Simulation summary

When a neutral vacancy on the molybdenum sublattice (next to 3 S and 3 Te) in ordered W0.5Mo0.5STe (P3m1, No. 156) (36-atom cell, μi = μi(pure element)) is calculated with PBE+D3(BJ), the formation energy E_f is 3.9 eV. When a neutral vacancy on the magnesium sublattice (site 7 of 9) in Mg17Tl6Al6 (C2, No. 5) (29-atom supercell) is calculated with DFT (LDA) (remark: doubtful), the D(E) averaged from about 0.4 eV below to about 0.4 eV above EF is 0.364 states/eV per atom. When ordered Cs0.5Rb0.5BiF4 (P2/m, No. 10) is calculated with DFT-r2SCAN, the calculated bandgap energy is 5.2 eV. We ran DFT-PBE on a neutral vacancy on the silicon sublattice in CaPd2Si2 (I4/mmm, No. 139) (25-atom supercell) and found that its D(E) averaged from about 0.4 eV below to about 0.4 eV above EF is 0.499 states/eV per atom. We ran DFT (LDA) on an isolated sheet of TiVTe4 (P2/m, No. 10) (2 monolayers) and found that its electron work function is 4.9 eV. When a lead-for-sodium substitution in cubic antiperovskite Na3OCl (site fraction 1/24) is calculated with DFT-r2SCAN, the cell spin magnetic moment is 1 μ_B and the highest spin moment of any atom is 0.285 μ_B. When a neutral La vacancy in LaNi2Ge2 (I4/mmm) (25-atom cell, from the pure elements) is calculated with DFT-PBEsol, the formation energy E_f is 4.6 eV. We ran DFT-PBE on high quartz (SiO2) (remark: doubtful: it includes the strain energy of another functional's geometry) and found that its ΔHf is -2.6 eV/atom. Measurements on SiO2 (low quartz (α-quartz), P3121) find a formation enthalpy of -910.9 kJ/mol (298 K).